According to DFT (PBEsol), ilmenite-type lithium metaarsenate [R-3] has a lowest ω<sub>opt</sub>(Γ) (< 0 if imaginary) of 197.1 1/cm, a relative permittivity ε<sub>r</sub> (electronic contribution, averaged over directions) of 3.605, a long-wavelength index of refraction (isotropic average) of 1.899 and a n<sub>e</sub> − n<sub>o</sub> of -0.228.

According to PET-OMat-S (machine-learned potential), GaBP<sub>2</sub> [R3m] has a lowest ω<sub>opt</sub>(Γ) (< 0 if imaginary) of 126.1 1/cm.

According to PET-OMAD-S (machine-learned potential), In<sub>2</sub>GaAl<sub>4</sub>N<sub>7</sub> [Imm2] has a lowest ω<sub>opt</sub>(Γ) (< 0 if imaginary) of 78.50 1/cm.

At the SevenNet-l3i5 (machine-learned potential) level, LiCuHf<sub>4</sub>S<sub>8</sub> [F-43m] shows a lowest ω<sub>opt</sub>(Γ) (< 0 if imaginary) of 49.85 1/cm.

According to PET-OMat-S (machine-learned potential), ScBiRu2O6 [P4/mmm] has a lowest ω<sub>opt</sub>(Γ) (< 0 if imaginary) of -245.4 1/cm.

According to PET-MAD-S 1.6 (machine-learned potential), ordered W<sub>0.5</sub>Mo<sub>0.5</sub>O<sub>3</sub> [P4mm] (-1.5% (001) biaxial strain) has a lowest ω<sub>opt</sub>(Γ) (< 0 if imaginary) of -123.0 1/cm.

According to MEAM (force field), Co<sub>3</sub>Cu<sub>2</sub> [Immm] has a lowest ω<sub>opt</sub>(Γ) (< 0 if imaginary) of 122.1 1/cm.

At the SCC-DFTB (tight binding) level, BC8 silicon shows a lowest ω<sub>opt</sub>(Γ) (< 0 if imaginary) of 170.6 1/cm.

According to SevenNet-l3i5+D3(BJ) (machine-learned potential), a free-standing 2D crystal of vanadium disulfide (VS<sub>2</sub>) (under an in-plane biaxial strain of +2%) has a lowest ω<sub>opt</sub>(Γ) (< 0 if imaginary) of 187.6 1/cm.

According to DFT (PBE), HfPd2 [I4/mmm] has a lowest ω<sub>opt</sub>(Γ) (< 0 if imaginary) of 129.4 1/cm.

At the PET-MAD-S 1.6 (machine-learned potential) level, cuprite-type silver(I) oxide (uniaxial strain ∥ [110]: +0.75%) shows a lowest ω<sub>opt</sub>(Γ) (< 0 if imaginary) of 39.24 1/cm.

According to PET-OMAD-S+D3(BJ) (machine-learned potential), trigonal selenium (uniaxial strain ∥ [1-100]: -3%) has a lowest ω<sub>opt</sub>(Γ) (< 0 if imaginary) of 135.9 1/cm.

According to DFT-LDA, Sc<sub>2</sub>CN [R-3m] has a lowest ω<sub>opt</sub>(Γ) (< 0 if imaginary) of 233.6 1/cm.

At the PET-OMat-S (machine-learned potential) level, Hf2ZrCr2N5 [I4/mmm] shows a lowest ω<sub>opt</sub>(Γ) (< 0 if imaginary) of -70.22 1/cm.

According to MACE-MPA-0 (machine-learned potential), KCuHgI4 [P222] has a lowest ω<sub>opt</sub>(Γ) (< 0 if imaginary) of 25.99 1/cm.

At the MACE-MPA-0 (machine-learned potential) level, Ag2TaAsO6 [R-3] shows a lowest ω<sub>opt</sub>(Γ) (< 0 if imaginary) of 73.04 1/cm.